Simulation summary

Within r2SCAN+rVV10 with HSE06 band edges, Sr-terminated SrHfO3(010) (orthorhombic perovskite type) covered by Ni(001) is found to have an electron barrier of 2.54 eV. the Au(111)–ML MoSi2N4 interface was studied in r2SCAN+rVV10 with HSE06 band edges (remark: this method failed a lab check: a barrier's change between two contacts, against spectra), where its electron barrier equals 0.832 eV and its hole barrier equals 1.54 eV. Within r2SCAN+rVV10 with HSE06 band edges, Cu(111) on Mg2Ge(111) (remark: this method failed a lab check: a barrier's change between two metals on one substrate) is found to have an electron barrier of -0.0682 eV and a hole barrier of 0.489 eV. Within r2SCAN with HSE06 band edges, PdSi on a CdSe(10-10) substrate (remark: this method failed a lab check: a barrier's change between two contacts on one III–V crystal; this method failed a lab check: a barrier's change between two nitrides or other such compounds on Si or Ge) is found to have an electron barrier of 0.0654 eV and a hole barrier of 1.35 eV. Within r2SCAN with HSE06 band edges, K on a GaAs(001) substrate (remark: this method failed a lab check: a barrier's change between two contacts on one III–V crystal; this method failed a lab check: a barrier's change between two nitrides or other such compounds on Si or Ge) is found to have an electron barrier of 0.694 eV and a hole barrier of 0.531 eV. Experimentally, Ni on ZrO2 (cubic) has a Schottky barrier for electrons of 2.04 eV (single crystal, (001) face, yttria-stabilised, about 0.5 monolayer Al at interface, from gap 5.80 eV minus hole barrier, XPS) and a Schottky barrier for holes of 3.76 eV (single crystal, (001) face, yttria-stabilised, about 0.5 monolayer Al at interface, XPS). Ni(110) on cubic ZrO2(110), lattice match 2 was studied in r2SCAN+rVV10 with HSE06 band edges (remark: this method failed a lab check: a barrier's change between two metals on one substrate), where its electron barrier equals 1.69 eV and its hole barrier equals 3.30 eV. the Td-MoTe2–ML WSe2 interface was studied in r2SCAN+rVV10 with HSE06 band edges (remark: this method failed a lab check: a barrier's change between two contacts, against spectra), where its electron barrier equals 1.19 eV and its hole barrier equals 0.557 eV. Within r2SCAN+rVV10 with HSE06 band edges, Co2MnGe(111) on CaIn2P2(0001) (remark: this method failed a lab check: a barrier's change between two metals on one substrate) is found to have an electron barrier of 1.17 eV and a hole barrier of -0.0273 eV. TaN on a BAs(001) substrate was studied in r2SCAN with HSE06 band edges (remark: this method failed a lab check: a barrier's change between two contacts on one III–V crystal; this method failed a lab check: a barrier's change between two nitrides or other such compounds on Si or Ge), where its electron barrier equals 1.24 eV and its hole barrier equals 0.525 eV. Within r2SCAN+rVV10 with HSE06 band edges, CaO(110) (rock salt type) covered by Ba(110) is found to have an electron barrier of 1.05 eV. Within r2SCAN with HSE06 band edges, CoSi2 on a GaAs(001) substrate (remark: this method failed a lab check: a barrier's change between two contacts on one III–V crystal; this method failed a lab check: a barrier's change between two nitrides or other such compounds on Si or Ge) is found to have an electron barrier of 0.638 eV and a hole barrier of 0.587 eV. Ag(001) on LaAlO3(10−14) (rhombohedral perovskite structure) was studied in r2SCAN+rVV10 with HSE06 band edges, where its electron barrier equals 1.51 eV.